r2SCAN meta-GGA run on Ba2Zn2GeSi in P-6m2 finished: worst-axis resistivity scaling figure of merit ρ0 × λ = 153 ×10⁻¹⁶ Ω m²
r2SCAN meta-GGA run on AgPd8As2 in #12 finished: worst-axis resistivity scaling figure of merit ρ0 × λ = 18.2 ×10⁻¹⁶ Ω m²
r2SCAN meta-GGA run on In2Rh2Ca in #127 finished: worst-axis resistivity scaling figure of merit ρ0 × λ = 20.3 ×10⁻¹⁶ Ω m²
r2SCAN+rVV10 run on HfMn2Tl3Te6 in #12 finished: worst-axis resistivity scaling figure of merit ρ0 × λ = 62.5 ×10⁻¹⁶ Ω m², degree of spin polarization of the current = 34 %
r2SCAN meta-GGA run on LaRhPtP2 in P4/nmm finished: worst-axis resistivity scaling figure of merit ρ0 × λ = 40.0 ×10⁻¹⁶ Ω m²
r2SCAN meta-GGA run on Sn2Cu3Ca in #12 finished: worst-axis resistivity scaling figure of merit ρ0 × λ = 37.9 ×10⁻¹⁶ Ω m²
r2SCAN+rVV10 run on CrGeTe4 in Imma finished: worst-axis resistivity scaling figure of merit ρ0 × λ = 33.4 ×10⁻¹⁶ Ω m², degree of spin polarization of the current = 16 %
r2SCAN meta-GGA run on TlZn4P3 in #166 finished: worst-axis resistivity scaling figure of merit ρ0 × λ = 225 ×10⁻¹⁶ Ω m²
r2SCAN meta-GGA run on Y3Cu2In4 in C2/m finished: worst-axis resistivity scaling figure of merit ρ0 × λ = 24.7 ×10⁻¹⁶ Ω m²
r2SCAN+rVV10 run on La6Sb3As2Te in C2/m finished: worst-axis resistivity scaling figure of merit ρ0 × λ = 60.5 ×10⁻¹⁶ Ω m²
r2SCAN meta-GGA run on Cu2BaSb2 in #129 finished: worst-axis resistivity scaling figure of merit ρ0 × λ = 61.2 ×10⁻¹⁶ Ω m²
r2SCAN meta-GGA run on In4YSrO8 in #160 finished: worst-axis resistivity scaling figure of merit ρ0 × λ = 57.1 ×10⁻¹⁶ Ω m²
r2SCAN meta-GGA run on InRh2Np2 in #127 finished: worst-axis resistivity scaling figure of merit ρ0 × λ = 35.6 ×10⁻¹⁶ Ω m²
r2SCAN meta-GGA run on Pt2IrNi in #160 finished: worst-axis resistivity scaling figure of merit ρ0 × λ = 20.6 ×10⁻¹⁶ Ω m²
r2SCAN meta-GGA run on FeLiP in #129 finished: worst-axis resistivity scaling figure of merit ρ0 × λ = 142 ×10⁻¹⁶ Ω m²
r2SCAN meta-GGA run on Ru5MnV4 in #123 finished: worst-axis resistivity scaling figure of merit ρ0 × λ = 30.4 ×10⁻¹⁶ Ω m², degree of spin polarization of the current = 5 %
r2SCAN meta-GGA run on Zn8Cu2Pd in #44 finished: worst-axis resistivity scaling figure of merit ρ0 × λ = 15.6 ×10⁻¹⁶ Ω m²
r2SCAN meta-GGA run on ZnScLa in #129 finished: worst-axis resistivity scaling figure of merit ρ0 × λ = 25.3 ×10⁻¹⁶ Ω m²
r2SCAN meta-GGA run on Pt3ScY2Si4 in #115 finished: worst-axis resistivity scaling figure of merit ρ0 × λ = 60.7 ×10⁻¹⁶ Ω m²
r2SCAN meta-GGA run on Zr2Ir2Ga in Immm finished: worst-axis resistivity scaling figure of merit ρ0 × λ = 18.3 ×10⁻¹⁶ Ω m²
r2SCAN+rVV10 run on Ag5NaBr8 in #82 finished: worst-axis resistivity scaling figure of merit ρ0 × λ = 81.2 ×10⁻¹⁶ Ω m²
r2SCAN meta-GGA run on Bi5O2S5 in #12 finished: worst-axis resistivity scaling figure of merit ρ0 × λ = 77.7 ×10⁻¹⁶ Ω m²
r2SCAN meta-GGA run on Zn12Sc in #139 finished: worst-axis resistivity scaling figure of merit ρ0 × λ = 19.8 ×10⁻¹⁶ Ω m²
r2SCAN+rVV10 run on NpCrK2Se4 in #10 finished: worst-axis resistivity scaling figure of merit ρ0 × λ = 364 ×10⁻¹⁶ Ω m², degree of spin polarization of the current = 100 %